Computed values

Q: What does PBEsol ΔSCF on r2SCAN+rVV10 geometries give for a surface F atom (bonded to Hf; 0.5 Å below the adsorbate-free surface's top heavy atom) beside intact adsorbed SiHMe3 on F-terminated m-HfO2(-111) (18.3 F nm⁻²) (surface concentration Γ = 0.76 nm⁻²) (remark: its lab check passed, but had no case like this; the surface is metastable, as it has a lower form; a bond of the surface opens)?
A: The F 1s binding energy (referenced to the vacuum level of the adsorbate-free surface, calibrated to one measured line) is 691.10 eV.